Simulation summary

## Sc<sub>2</sub>YLaO<sub>8</sub> (space group No. 8)
DFT-LDA results
remark: doubtful: it includes the strain energy of another functional's geometry
formation energy referenced to the Cm phases of YScO<sub>4</sub> and LaScO<sub>4</sub>: 14.15 meV atom⁻¹